Computed values

rhombohedral Bi2Te3 (R-3m, No. 166), nanosheet, 3 layers by PBE+D4 -> CBM depth below vacuum 4.46 eV [measured: Bi2Te3 (R-3m): electron affinity 5.2 eV]
hexagonal CdS (10-10) (P6_3/mmc, No. 194), 9.9 Å film by DFT-LDA -> CBM depth below vacuum 5.24 eV [measured: CdS (P63mc): electron affinity 4.5 eV]
rutile GeO2 (110), 15.9 Å film by r²SCAN -> CBM depth below vacuum 6.45 eV
In2AlAs3 (I-4m2), (100) surface, 8.4 Å film by DFT-LDA -> CBM depth below vacuum 4.25 eV
tetragonal CsTlClI (110) (P4mm, No. 99), 6.8 Å film by GGA-PBEsol -> CBM depth below vacuum 1.64 eV
tetragonal RbNaHI (110) (P4mm, No. 99), 9.2 Å film by AM05 -> CBM depth below vacuum 0.77 eV
TiSSe, sheet by HSE -> CBM depth below vacuum 5.43 eV
rhombohedral GaAl3As3Bi (11-20) (R3m, No. 160), 6.2 Å film by r²SCAN -> CBM depth below vacuum 4.81 eV
CuPt-ordered InGaP2 (11-20), 4.1 Å film by GGA-PBEsol -> CBM depth below vacuum 3.59 eV
BiAs2Sb3Se4Te5, nanosheet by vdW-DF-C09 (remark: doubtful) -> CBM depth below vacuum 4.26 eV
orthorhombic MgZnHgTe3 (100) (Imm2, No. 44), 8.9 Å film by GGA-PBE -> CBM depth below vacuum 3.55 eV
diamond cubic Si (001) (Fd-3m, No. 227), 9.6 Å film, hydrogen-capped by HSEsol -> CBM depth below vacuum 3.62 eV
monoclinic Sn2S3Se (C2/m, No. 12), nanosheet, 1 layer by r2SCAN+D3(BJ) -> CBM depth below vacuum 5.23 eV
trigonal MgZn2Te3 (11-20) (P3m1, No. 156), 4.4 Å film by r2SCAN+rVV10 -> CBM depth below vacuum 2.81 eV
rhombohedral MgCd3S2Te2 (11-20) (R3m, No. 160), 6.5 Å film by GGA-PBE -> CBM depth below vacuum 3.61 eV
Ga2AlP2As (P3m1), (11-20) surface, 7.9 Å film by HSE06@PBE -> CBM depth below vacuum 3.88 eV
hexagonal-diamond Ge (0001) (P6_3/mmc, No. 194), 10.0 Å film, hydrogen-capped by HSE -> CBM depth below vacuum 3.97 eV
monoclinic BiSbS3 (C2/m, No. 12), nanosheet, 2 layers by r2SCAN+D3(BJ) -> CBM depth below vacuum 5.16 eV
PbSnS2 (R-3m), (10-10) surface, 7.1 Å film by LAK -> CBM depth below vacuum 3.94 eV
tetragonal Zr4CP4 (100) (I4/mmm, No. 139), 4.6 Å film by r²SCAN -> CBM depth below vacuum 3.63 eV
monoclinic MoSSe (Pm, No. 6), nanosheet, 2 layers by LAK (remark: doubtful) -> CBM depth below vacuum 4.36 eV
trigonal ScAlN2 (11-20) (P3m1, No. 156), 6.7 Å film by GGA-PBEsol -> CBM depth below vacuum 2.18 eV
MgO (Fm-3m), (110) surface, 7.5 Å film by revTPSS -> CBM depth below vacuum 2.54 eV [measured: MgO (Fm-3m): electron affinity 1 eV]
monoclinic WMo2S6 (Cm, No. 8), nanosheet, 1 layer by HSE06@PBE -> CBM depth below vacuum 3.61 eV
monoclinic Al4PAs2Sb (010) (Cm, No. 8), 6.1 Å film by DFT-LDA -> CBM depth below vacuum 5.30 eV
trigonal Cu2InGaO4 (10-10) (P-3m1, No. 164), 8.2 Å film by rSCAN -> CBM depth below vacuum 4.52 eV
NaHS (P21/m), (100) surface, 11.3 Å film by r2SCAN+D4 -> CBM depth below vacuum 1.51 eV
trigonal CdHgBe2S4 (11-20) (P3m1, No. 156), 5.6 Å film by PBE+D3(BJ) -> CBM depth below vacuum 3.54 eV
rhombohedral Mg2LaTaO6 (11-20) (R-3, No. 148), 11.1 Å film by RPBE -> CBM depth below vacuum 1.51 eV
monoclinic ScBiSb2Se3Te3 (Pm, No. 6), nanosheet, 2 layers by vdW-DF-C09 (remark: doubtful) -> CBM depth below vacuum 5.34 eV
MgSiO3, slab model of the (100) surface, about 12 Å thick (on the ordered crystal's own axes), with Se for the outermost O by HSEsol -> CBM depth below vacuum 2.84 eV
AlAs, slab model of the (110) surface, about 14 Å thick, with Sb for the outermost As by GGA-PBEsol -> CBM depth below vacuum 4.53 eV